Computed values

At the r²SCAN+rVV10 + transition-state theory with a kT/h prefactor level, an O vacancy near the interface of SiO2 on relaxed Si0.25Ge0.75(001) (0.1 Å into the Si0.25Ge0.75 from interface 1, total charge 0, reaction: Si-Si + H2O → Si-OH + H-Si) (remark: one path at one site in one model; not checked against measurements) shows a log10 of the zero-point-corrected forward rate per second (at 125 °C) of -11.2, a log10 of the zero-point-corrected forward rate per second (at 400 °C) of -1.1, a log10 of the zero-point-corrected reverse rate per second (at 125 °C) of -8.8 and a log10 of the zero-point-corrected reverse rate per second (at 400 °C) of 0.3.
At the HSE06 + transition-state theory with a kT/h prefactor level, near-interface regular Al–O bond, a-Al₂O₃ on a-InGaZnO₄ (0.3 Å into the amorphous InGaZnO4 from interface 1, total charge 0, reaction: among the atoms of Al-O + H2, a step that breaks In-O, Zn-O, Zn-O and H-H and forms Zn-O, Zn-H, Zn-O and O-H) (remark: one path at one site in one model; a more direct path may be much lower; not checked against measurements) shows a log10 of the zero-point-corrected forward rate per second (at 125 °C) of -9.5, a log10 of the zero-point-corrected forward rate per second (at 400 °C) of -0.1, a log10 of the zero-point-corrected reverse rate per second (at 125 °C) of 1.9 and a log10 of the zero-point-corrected reverse rate per second (at 400 °C) of 6.7.
At the HISS + transition-state theory with a kT/h prefactor level, an O vacancy near the interface of La-doped HfO2/SiO2 on Si(001) (1.8 Å into the amorphous HfO2 from interface 2, the first interface of SiO2 with HfO2, total charge +1, reaction: H in the O vacancy → the vacancy + H on a nearby anion) (remark: one path at one site in one model; not checked against measurements) shows a log10 of the zero-point-corrected forward rate per second (at 125 °C) of -29.3 and a log10 of the zero-point-corrected forward rate per second (at 400 °C) of -11.9.
At the r²SCAN + transition-state theory with a kT/h prefactor level, an O vacancy near the interface of orthorhombic HfO2(100) on amorphous SiO2 (0.7 Å into the orthorhombic HfO2 from interface 1, total charge +1, reaction: H in the O vacancy → the vacancy + H on a nearby anion) (remark: one path at one site in one model; not checked against measurements) shows a log10 of the zero-point-corrected forward rate per second (at 125 °C) of -28.0, a log10 of the zero-point-corrected forward rate per second (at 400 °C) of -11.1, a log10 of the zero-point-corrected reverse rate per second (at 125 °C) of 9.2 and a log10 of the zero-point-corrected reverse rate per second (at 400 °C) of 11.0.
According to LC-ωPBE + transition-state theory with a kT/h prefactor, a Si dangling bond (backed by two Si and one O) near the interface of SiO2 on Si(001) under 1.5% biaxial tension (0.7 Å into the Si from interface 2, total charge 0, reaction: Si• + H2 → Si-H + H) (remark: one path at one site in one model; the released atom ends up bonded, not free; the same calculation in HSE06 missed its lab check) has a log10 of the zero-point-corrected forward rate per second (at 125 °C) of 4.3 and a log10 of the zero-point-corrected forward rate per second (at 400 °C) of 8.1.
At the HISS + transition-state theory with a kT/h prefactor level, O-vacancy defect near the interface of an amorphous Al₂O₃ film on amorphous In₃GaZn₂O₈ (0.6 Å into the amorphous In3GaZn2O8 from interface 2, total charge 0, reaction: the O vacancy + H2 → 2 H on its cations) (remark: one path at one site in one model; an end point may not be fully relaxed; not checked against measurements) shows a log10 of the zero-point-corrected forward rate per second (at 125 °C) of 5.0 and a log10 of the zero-point-corrected forward rate per second (at 400 °C) of 8.4.
At the HISS + transition-state theory with a kT/h prefactor level, a regular Ga-O bond near the interface of amorphous HfO2 on amorphous InGa3Zn2O8 (2.2 Å into the amorphous InGa3Zn2O8 from interface 1, total charge 0, reaction: Ga-O + NH3 → Ga-NH2 + H-O) (remark: one path at one site in one model; an end point may not be fully relaxed; more than one step, with one saddle converged; not checked against measurements) shows a log10 of the zero-point-corrected forward rate per second (at 125 °C) of -2.1 and a log10 of the zero-point-corrected forward rate per second (at 400 °C) of 4.3.
According to HISS + transition-state theory with a kT/h prefactor, a regular germanium-germanium bond close to the Ge(001)/nitrided GeO₂ interface (1.1 Å into the Ge from interface 2, total charge 0, reaction: among the atoms of Ge-Ge + H2O, a step that breaks Ge-Ge and O-H and forms Ge-H and Ge-H) (remark: one path at one site in one model; a more direct path may be much lower; not checked against measurements) has a log10 of the zero-point-corrected forward rate per second (at 125 °C) of -15.7, a log10 of the zero-point-corrected forward rate per second (at 400 °C) of -3.8, a log10 of the zero-point-corrected reverse rate per second (at 125 °C) of -3.8 and a log10 of the zero-point-corrected reverse rate per second (at 400 °C) of 3.3.
According to r²SCAN + transition-state theory with a kT/h prefactor, an O vacancy near the interface of Hf₀.₅Zr₀.₅O₂/SiO₂ on the Si(001) substrate (0.1 Å into the amorphous Hf0.5Zr0.5O2 from interface 2, the first interface of SiO2 with Hf0.5Zr0.5O2, total charge +1, reaction: H in the O vacancy → the vacancy + H on a nearby anion) (remark: one path at one site in one model; not checked against measurements) has a log10 of the zero-point-corrected forward rate per second (at 125 °C) of -10.3 and a log10 of the zero-point-corrected forward rate per second (at 400 °C) of -0.6.
At the HSE06 + transition-state theory with a kT/h prefactor level, an N vacancy near the interface of Si3N4 on the polar faces of GaN (1.2 Å into the amorphous Si3N4 from interface 1, the Ga face, (0001), of GaN against Si3N4, total charge +1, reaction: the N vacancy + H2 → 2 H on its cations) (remark: one path at one site in one model; not checked against measurements) shows a log10 of the zero-point-corrected forward rate per second (at 125 °C) of 7.1, a log10 of the zero-point-corrected forward rate per second (at 400 °C) of 9.7, a log10 of the zero-point-corrected reverse rate per second (at 125 °C) of -15.8 and a log10 of the zero-point-corrected reverse rate per second (at 400 °C) of -3.9.
According to r²SCAN + transition-state theory with a kT/h prefactor, a near-interface Ga dangling bond with three N back-bonds at Al₂O₃/Al₀.₂₅Ga₀.₇₅N(0001) (0.9 Å into the Al0.25Ga0.75N from interface 1, the Ga face, (0001), of Al0.25Ga0.75N against Al2O3, total charge 0, reaction: Ga-H + H2O → Ga-OH + H2) (remark: one path at one site in one model; not checked against measurements) has a log10 of the zero-point-corrected forward rate per second (at 125 °C) of 5.3 and a log10 of the zero-point-corrected forward rate per second (at 400 °C) of 8.7.
At the HISS + transition-state theory with a kT/h prefactor level, O-vacancy defect near the interface of an amorphous SiO₂ film on amorphous InGaZnO₄ (2.2 Å into the amorphous InGaZnO4 from interface 1, total charge 0, reaction: the O vacancy + H2 → 2 H on its cations) (remark: one path at one site in one model; may include a change elsewhere in the stack; not checked against measurements) shows a log10 of the zero-point-corrected forward rate per second (at 125 °C) of 3.8, a log10 of the zero-point-corrected forward rate per second (at 400 °C) of 7.8, a log10 of the zero-point-corrected reverse rate per second (at 125 °C) of 2.5 and a log10 of the zero-point-corrected reverse rate per second (at 400 °C) of 7.0.
At the HISS + transition-state theory with a kT/h prefactor level, near-interface regular Hf–O bond, a-HfO₂ on a-In₃GaZn₂O₈ (0.8 Å into the amorphous HfO2 from interface 1, total charge 0, reaction: Hf-O + H2 → Hf-H + H-O) (remark: one path at one site in one model; not checked against measurements) shows a log10 of the zero-point-corrected forward rate per second (at 125 °C) of 6.2, a log10 of the zero-point-corrected forward rate per second (at 400 °C) of 9.2, a log10 of the zero-point-corrected reverse rate per second (at 125 °C) of 8.1 and a log10 of the zero-point-corrected reverse rate per second (at 400 °C) of 10.3.
According to HISS + transition-state theory with a kT/h prefactor, O-vacancy defect near the interface of an amorphous Al₂O₃ film on amorphous InGa₃Zn₂O₈ (1.3 Å into the amorphous Al2O3 from interface 2, total charge +1, reaction: H in the O vacancy → the vacancy + H on a nearby anion) (remark: one path at one site in one model; not checked against measurements) has a log10 of the zero-point-corrected forward rate per second (at 125 °C) of -12.2, a log10 of the zero-point-corrected forward rate per second (at 400 °C) of -1.7, a log10 of the zero-point-corrected reverse rate per second (at 125 °C) of 2.8 and a log10 of the zero-point-corrected reverse rate per second (at 400 °C) of 7.1.
At the r²SCAN + transition-state theory with a kT/h prefactor level, a Si dangling bond (backed by two Si and one Ge, a centre of the Pb family) near the interface of SiO₂ on Si₀.₇₅Ge₀.₂₅(001) with the in-plane lattice parameter of the Si₀.₇₅Ge₀.₂₅ fixed to that of Si (0.9 Å into the Si0.75Ge0.25 from interface 1, total charge 0, reaction: Si-H → H in one of that atom's back bonds) (remark: one path at one site in one model; the same calculation in HSE06 missed its lab check) shows a log10 of the zero-point-corrected forward rate per second (at 125 °C) of -8.7 and a log10 of the zero-point-corrected forward rate per second (at 400 °C) of 0.3.
At the RPBE + transition-state theory with a kT/h prefactor level, near-interface Si dangling bond (back bonds: 2 Si, 1 O) in HfO₂ on Si(001) (0.4 Å into the Si from interface 1, the upper (001) face of Si against HfO2, total charge 0, reaction: Si• + HF → Si-F + H) (remark: one path at one site in one model; the released atom ends up bonded, not free; an end point may not be fully relaxed; more than one step, with one saddle converged; the reactants have a lower arrangement; not checked against measurements) shows a log10 of the zero-point-corrected forward rate per second (at 125 °C) of 10.4 and a log10 of the zero-point-corrected forward rate per second (at 400 °C) of 11.6.
At the r²SCAN+rVV10 + transition-state theory with a kT/h prefactor level, a Si dangling bond (backed by three C) near the interface of SiO2 on the polar faces of 4H-SiC (0.8 Å into the 4H-SiC from interface 1, the Si face, (0001), of 4H-SiC against SiO2, total charge 0, reaction: Si-H + H2O → Si-OH + H2) (remark: one path at one site in one model; not checked against measurements) shows a log10 of the zero-point-corrected forward rate per second (at 125 °C) of -8.8, a log10 of the zero-point-corrected forward rate per second (at 400 °C) of 0.3, a log10 of the zero-point-corrected reverse rate per second (at 125 °C) of -12.7 and a log10 of the zero-point-corrected reverse rate per second (at 400 °C) of -2.0.
According to HISS + transition-state theory with a kT/h prefactor, O-vacancy defect near the interface of an amorphous La₂O₃ film on amorphous SiO₂ (1.8 Å into the amorphous La2O3 from interface 1, total charge +1, reaction: H in the O vacancy → the vacancy + H on a nearby anion) (remark: one path at one site in one model; not checked against measurements) has a log10 of the zero-point-corrected forward rate per second (at 125 °C) of -20.5, a log10 of the zero-point-corrected forward rate per second (at 400 °C) of -6.6, a log10 of the zero-point-corrected reverse rate per second (at 125 °C) of 8.4 and a log10 of the zero-point-corrected reverse rate per second (at 400 °C) of 10.5.
At the HSE06 + transition-state theory with a kT/h prefactor level, a Si dangling bond (backed by three Si, a model of the Pb1 centre) near the interface of Si4O5N2 on Si(001) (1.0 Å into the Si from interface 2, total charge 0, reaction: Si-H → bare Si + H on a nearby anion) (remark: one path at one site in one model; this method missed its lab check) shows a log10 of the zero-point-corrected forward rate per second (at 125 °C) of -11.1 and a log10 of the zero-point-corrected forward rate per second (at 400 °C) of -1.1.
At the HSE06 + transition-state theory with a kT/h prefactor level, an O vacancy near the interface of amorphous Al2O3 on bixbyite In2O3(001) (4.8 Å into the bixbyite In2O3 from interface 2, total charge +1, reaction: H in the O vacancy → the vacancy + H on a nearby anion) (remark: one path at one site in one model; not checked against measurements) shows a log10 of the zero-point-corrected forward rate per second (at 125 °C) of -6.0, a log10 of the zero-point-corrected forward rate per second (at 400 °C) of 2.0, a log10 of the zero-point-corrected reverse rate per second (at 125 °C) of 2.8 and a log10 of the zero-point-corrected reverse rate per second (at 400 °C) of 7.2.
According to HSE06 + transition-state theory with a kT/h prefactor, O-vacancy defect near the interface of an amorphous Al₂O₃ film on amorphous SiO₂ (6.1 Å into the amorphous SiO2 from interface 1, total charge 0, reaction: among the atoms of Si-Si + H2, a step that breaks H-H and forms Si-H and Si-H) (remark: one path at one site in one model; a more direct path may be much lower; may include a change elsewhere in the stack; not checked against measurements) has a log10 of the zero-point-corrected forward rate per second (at 125 °C) of -0.5, a log10 of the zero-point-corrected forward rate per second (at 400 °C) of 5.2, a log10 of the zero-point-corrected reverse rate per second (at 125 °C) of -36.5 and a log10 of the zero-point-corrected reverse rate per second (at 400 °C) of -16.1.
According to RPBE + transition-state theory with a kT/h prefactor, an Si2=N• dangling bond near the Si₃N₄/polar Al₀.₂₅Ga₀.₇₅N interfaces (2.4 Å into the amorphous Si3N4 from interface 2, the N face, (000-1), of Al0.25Ga0.75N against Si3N4, total charge 0, reaction: N• + H2 → N-H + H) (remark: one path at one site in one model; an end point may not be fully relaxed; not checked against measurements) has a log10 of the zero-point-corrected forward rate per second (at 125 °C) of 3.5 and a log10 of the zero-point-corrected forward rate per second (at 400 °C) of 7.6.
According to HISS + transition-state theory with a kT/h prefactor, a threefold-coordinated Si atom with one dangling bond and three Si neighbours, near the interface between Al₂O₃ and Si(001) (0.9 Å into the Si from interface 1, the upper (001) face of Si against Al2O3, total charge 0, reaction: Si-H → bare Si + H in a nearby bond) (remark: one path at one site in one model; the same calculation in HSE06 missed its lab check) has a log10 of the zero-point-corrected forward rate per second (at 125 °C) of -14.5 and a log10 of the zero-point-corrected forward rate per second (at 400 °C) of -3.1.
According to HISS + transition-state theory with a kT/h prefactor, a regular Al-O bond near the interface of Al2O3 on As-terminated In0.5Ga0.5As(001) (1.0 Å into the amorphous Al2O3 from interface 1, the upper As-terminated (001) face of In0.5Ga0.5As against Al2O3, total charge 0, reaction: Al-O + HF → Al-F + H-O) (remark: one path at one site in one model; the bonds that change differ from those named; not checked against measurements) has a log10 of the zero-point-corrected forward rate per second (at 125 °C) of -0.9, a log10 of the zero-point-corrected forward rate per second (at 400 °C) of 5.0, a log10 of the zero-point-corrected reverse rate per second (at 125 °C) of 3.5 and a log10 of the zero-point-corrected reverse rate per second (at 400 °C) of 7.6.
At the HSE06 + transition-state theory with a kT/h prefactor level, O vacancy close to the GaN(0001)/Al₂O₃ interface (1.1 Å into the amorphous Al2O3 from interface 1, the Ga face, (0001), of GaN against Al2O3, total charge +1, reaction: H in the O vacancy → the vacancy + H on a nearby anion) (remark: one path at one site in one model; not checked against measurements) shows a log10 of the zero-point-corrected forward rate per second (at 125 °C) of -10.5, a log10 of the zero-point-corrected forward rate per second (at 400 °C) of -0.7, a log10 of the zero-point-corrected reverse rate per second (at 125 °C) of 6.6 and a log10 of the zero-point-corrected reverse rate per second (at 400 °C) of 9.4.
According to HSE06 + transition-state theory with a kT/h prefactor, a Ga dangling bond (two As and one O neighbours) near the interface of Al₂O₃ on Ga-terminated GaAs(001) (0.5 Å into the GaAs from interface 2, the lower cation-terminated (001) face of GaAs against Al2O3, total charge +1, reaction: Ga-H + H in a bond of the channel → bare Ga + H2) (remark: one path at one site in one model; the bonds that change differ from those named; the reactants have a lower arrangement; not checked against measurements) has a log10 of the zero-point-corrected forward rate per second (at 125 °C) of 4.6 and a log10 of the zero-point-corrected forward rate per second (at 400 °C) of 8.2.
At the HSE06 + transition-state theory with a kT/h prefactor level, O-vacancy defect near the interface of an amorphous HfO₂ film on amorphous InGaZn₄O₇ (5.5 Å into the amorphous HfO2 from interface 2, total charge +2, reaction: H in the O vacancy + H on a nearby anion → the vacancy + H2) (remark: one path at one site in one model; the H2 is bound to the site; more than one step, with one saddle converged; the reactants have a lower arrangement; not checked against measurements) shows a log10 of the zero-point-corrected forward rate per second (at 125 °C) of -7.9 and a log10 of the zero-point-corrected forward rate per second (at 400 °C) of 0.9.
According to r²SCAN + transition-state theory with a kT/h prefactor, a regular Al-O bond near the interface of Al2O3 on Ge(001) (0.9 Å into the amorphous Al2O3 from interface 1, the upper (001) face of Ge against Al2O3, total charge 0, reaction: Al-O + H2 → Al-H + H-O) (remark: one path at one site in one model; not checked against measurements) has a log10 of the zero-point-corrected forward rate per second (at 125 °C) of -16.8 and a log10 of the zero-point-corrected forward rate per second (at 400 °C) of -4.4.
At the r²SCAN+rVV10 + transition-state theory with a kT/h prefactor level, V_O near the a-SiO₂/1L-MoS₂ interface (2.5 Å into the amorphous SiO2 from interface 1, total charge 0, reaction: Si-Si + H2O → Si-OH + H-Si) (remark: one path at one site in one model; the reactants have a lower arrangement; not checked against measurements) shows a log10 of the zero-point-corrected forward rate per second (at 125 °C) of 1.5 and a log10 of the zero-point-corrected forward rate per second (at 400 °C) of 6.4.
According to HSE06 + transition-state theory with a kT/h prefactor, regular O atom near the a-HfO₂/a-InGaZnO₄ interface (0.0 Å into the amorphous HfO2 from interface 1, total charge +1, reaction: O-H → H on another O, sought towards the channel's middle) (remark: one path at one site in one model; may include a change elsewhere in the stack; not checked against measurements) has a log10 of the zero-point-corrected forward rate per second (at 125 °C) of 10.1, a log10 of the zero-point-corrected forward rate per second (at 400 °C) of 11.5, a log10 of the zero-point-corrected reverse rate per second (at 125 °C) of 10.8 and a log10 of the zero-point-corrected reverse rate per second (at 400 °C) of 11.9.
According to LC-ωPBE + transition-state theory with a kT/h prefactor, dangling bond on a silicon atom with two nitrogen and one oxygen nearest neighbors, in the vicinity of the Si₂N₂O/Si(001) interface (3.5 Å into the amorphous Si2N2O from interface 1, total charge 0, reaction: Si• + H2O → Si-OH + H) (remark: one path at one site in one model; the released atom ends up bonded, not free; not checked against measurements) has a log10 of the zero-point-corrected forward rate per second (at 125 °C) of 0.0, a log10 of the zero-point-corrected forward rate per second (at 400 °C) of 5.5, a log10 of the zero-point-corrected reverse rate per second (at 125 °C) of -2.5 and a log10 of the zero-point-corrected reverse rate per second (at 400 °C) of 4.0.
According to HSE06 + transition-state theory with a kT/h prefactor, a threefold-coordinated C atom with one dangling bond and three Si neighbours, near the interface between Al₂O₃ and 4H-SiC(0001) (1.0 Å into the 4H-SiC from interface 2, the C face, (000-1), of 4H-SiC against Al2O3, total charge +1, reaction: among the atoms of C-H + H on an anion, a step that breaks C-H, O-Al and O-H and forms C-H, O-H and Al-O) (remark: one path at one site in one model; a more direct path may be much lower; not checked against measurements) has a log10 of the zero-point-corrected forward rate per second (at 125 °C) of -7.0, a log10 of the zero-point-corrected forward rate per second (at 400 °C) of 1.4, a log10 of the zero-point-corrected reverse rate per second (at 125 °C) of -0.4 and a log10 of the zero-point-corrected reverse rate per second (at 400 °C) of 5.3.